First-principles data

When As substituting for S (4-fold site) in Sc2MnS4 (C2/m) (1 in 16) is calculated with OFR2, the net μ_spin per cell is 0.969 Bohr magnetons and the largest atomic spin magnetic moment is 4.285 Bohr magnetons.

We ran r2SCAN+rVV10 on O substituting for S (next to 1 Mn and 2 Nb) in a sheet of NbMn2S6 (1 in 18) (remark: doubtful) and found that its net μ_spin per cell is 15.02 Bohr magnetons.

When a Cl substitutional on O (Cl_O) (site 1 of 3) in monoclinic Rb2MoO4 (1 in 16) is calculated with r2SCAN, the net μ_spin per cell is 1 Bohr magnetons.

We ran r2SCAN on a Ni substitutional on Zn (Ni_Zn) in chalcopyrite ZnSiP2 (I-42d) (1 in 8) (remark: doubtful: the moment doesn't fit the electron count, so bands are partly filled on this k-mesh) and found that its net μ_spin per cell is 1.88 Bohr magnetons and its largest atomic spin magnetic moment is 0.959 Bohr magnetons.